We ran r²SCAN on BaNi2Ge (space group P63/mmc) and found that its lattice parameter along the a axis is 4.133 Å, its cell length c is 11.09 Å, its crystallographic density Dx is 6.627 g cm⁻³, its average nearest-neighbor distance ⟨dNN⟩ is 2.578 Å and its shortest interatomic distance d_min is 2.408 Å.

When Sr2AuSb (space group Fm-3m) is calculated with HSE06, the atomic volume is 31 Å^3/atom.

When the (100) surface of CsCdInP2 (space group C2/m) (20.5 Å film) is calculated with sX-LDA, the theoretical minimum direct band gap is 0.960 eV.

We ran LAK on VGeO4 (space group I41md) and found that its magnetic moment is 0.2 μB/atom.

When Mg2YPd4Zn (space group R-3m) is calculated with r²SCAN, the electronic density of states near the Fermi level (within about 0.4 eV) is 0.404 states/eV per atom.

We ran r²SCAN on La9ScSn2 (space group P4/mmm) and found that its lattice parameter along the a axis is 5.067 Å and its cell length c is 15.35 Å.

We ran LDA on a (010) film of Ni2GaP (about 8 Å thick (on the ordered crystal's own axes), with As for the outermost P) and found that its E_vac − EF is 4.8 eV.

When a neutral hydrogen interstitial defect (H_i) in ordered W0.375Mo0.625 (space group P4mm) (32-atom cell, W-rich) is calculated with HSE06 (remark: doubtful: it includes the strain energy of another functional's geometry), the E_f is 0.6 eV.

When a selenium-for-sulfur substitution (SeS) (site 1 of 2) in In3Ga3S2Te4 (space group Cm) (1 in 6) is calculated with PET-MAD-S 1.6+D3(BJ) (machine-learned potential), the substitutional energy is 0.1 eV.

We ran PBEsol on Cd substituting for Sn in ZnSnSb2 (space group I-42d) (1 in 8) and found that its substitutional energy is 0.5 eV.

When BaSrPt(11-20) (space group P3m1) (4.4 Å film) is calculated with HSE06 (remark: doubtful: the gap is so narrow that the bands may be crossed or inverted), the theoretical Eg is 0.1 eV.

When Co2Ag3Cu (space group P3m1) is calculated with EAM (force field), the B0 is 130 GPa.

We ran r²SCAN on Ag2HPO4 (space group P3112) and found that its enthalpy of formation is -1.4 eV/atom.

We ran PBEsol on CaPdAuAl2 (space group Fmm2) and found that its atomic volume is 19 Å^3/atom.

When Ba2IrO6(111) (space group Fm-3m) (14.0 Å film) is calculated with HSE06, the theoretical Eg is 0.0 eV.

When a neutral silver vacancy (VAg) (next to 8 Ag and 5 Cu) in Ag4Cu3 (space group I4mm) (35-atom cell) is calculated with r²SCAN, the average displacement of first-nearest-neighbor atoms away from the defect site is -0.045 Å and the greatest distance moved by any host atom is 0.076 Å.

When a neutral hydrogen interstitial defect (H_i) in tetragonal PdO (space group P42/mmc) (32-atom cell) is calculated with PBEsol, the theoretical E_LUMO − E_HOMO is 0.000 eV.

When V4W3Cr(110) (space group P4/mmm) (4.3 Å film) is calculated with r2SCAN+rVV10, the E_vac − EF is 4.8 eV.

We ran PET-MAD-S 1.6 (machine-learned potential) on BaSr4SnS6 (space group C2/m) and found that its enthalpy of formation is -2.1 eV/atom.

We ran HSE06 on TiRu5Si4(110) (space group P4/mmm) (6.2 Å film) and found that its electronic density of states near the Fermi level (within about 0.2 eV) is 0.366 states/eV per atom.

We ran SevenNet-0 (machine-learned potential) on LaPdAs (space group Cmcm) and found that its atomic volume is 23 Å^3/atom.

We ran PBEsol on TaNbWMo3(100) (space group P21/m) (13.5 Å film) and found that its E_vac − EF is 4.6 eV.

When Mg4Hf2Zr2Cu3AgIn4 (space group Cmm2) is calculated with PET-OMAD-S (machine-learned potential), the polycrystalline shear wave velocity is 1.884 km s⁻¹ and the Debye characteristic temperature from elastic data is 237.3 K.

We ran PBEsol on the (100) surface of CaWO4 (space group I41/amd) (11.0 Å film) and found that its γ_surf is 0.4 J/m2.

We ran r²SCAN on a neutral titanium vacancy (VTi) in Ti2Cr2GaS8 (space group Imm2) (26-atom cell) and found that its average displacement of first-nearest-neighbor atoms away from the defect site is -0.014 Å and its greatest distance moved by any host atom is 0.130 Å.

When NdY3S6 (space group P21/m) is calculated with HISS, the theoretical Eg is 2.1 eV.

We ran r2SCAN+rVV10 on Na substituting for Li in K2LiSb (space group Cmcm) (1 in 8) and found that its substitutional energy is 0.4 eV.

When ordered Hg0.2Zn0.8Te (space group I-4m2) is calculated with HSE06, the theoretical largest energy gap near the Fermi level is 1.528 eV and the theoretical E_LUMO − E_HOMO is 1.528 eV.

When Al6AsSb5(100) (space group C2) (12.9 Å film) is calculated with HSE12, the theoretical Eg is 1.5 eV.

We ran PBEsol on TiSnS4 (space group Pnc2) and found that its electronic density of states near the Fermi level (within about 0.4 eV) is 0.235 states/eV per atom.

When VCo3Ga2(110) (space group P4/mmm) (3.8 Å film) is calculated with AM05, the electronic density of states near the Fermi level (within about 0.2 eV) is 1.275 states/eV per atom, the degree of spin polarisation around EF is -31.78 % and the largest single-site spin moment (m_max) is 1.321 μ_B.

We ran PBEsol on a tin-for-titanium substitution (SnTi) (3-fold site) in Ti3AlC2 (space group P63/mmc) (1 in 24) and found that its substitutional energy is 3.7 eV.